First-principles data

Formula & Symmetry & System & Theory & Computed energy band gap [eV] \\
\hline
CsPSSe$_{2}$ & Immm & - & MS1 & 1.98 \\
CuSnF$_{6}$ & P$\bar{1}$ & -4.5% uniaxial strain parallel to [010] & MN15 & 6.70 \\